{"formula": "HfC", "sg": "Fm-3m", "case": "V_C–B complex, B next to 6 Hf", "xc": "RPBE on rescaled r²SCAN geometries", "remark": "not checked against measurements", "binding energy of interstitial boron to the vacancy excluding ZPE (positive for attraction) [eV]": 2.68, "energy released when the vacancy captures an interstitial B atom (positive if exothermic, with r²SCAN zero-point correction) [eV]": 2.69}
{"formula": "ZrSi2", "sg": "Cmcm", "case": "V_Si–B complex, the lowest of the inequivalent Si sites, B next to 2 Si", "xc": "r²SCAN+rVV10 on rescaled r²SCAN geometries", "remark": "not checked against measurements", "binding energy of interstitial boron to the vacancy excluding ZPE (positive for attraction) [eV]": 3.09, "energy released when the vacancy captures an interstitial B atom (positive if exothermic, with r²SCAN zero-point correction) [eV]": 3.09}
{"formula": "WN", "sg": "Pm-3m", "case": "V_W–B complex, B next to 3 N", "xc": "RPBE on rescaled r²SCAN geometries", "remark": "not checked against measurements", "binding energy of interstitial boron to the vacancy excluding ZPE (positive for attraction) [eV]": 0.78, "energy released when the vacancy captures an interstitial B atom (positive if exothermic, with r²SCAN zero-point correction) [eV]": 0.78}
{"formula": "NbC", "sg": "Fm-3m", "case": "V_Nb–B complex, B next to 3 C", "xc": "PBEsol on rescaled r²SCAN geometries", "remark": "not checked against measurements", "binding energy of interstitial boron to the vacancy excluding ZPE (positive for attraction) [eV]": 3.44, "energy released when the vacancy captures an interstitial B atom (positive if exothermic, with r²SCAN zero-point correction) [eV]": 3.45}